Simulation summary

According to hybrid DFT (HSE06), trigonal CoNiAl₃ intermetallic (space group P3m1) has a calculated E_gap of 0.00 eV.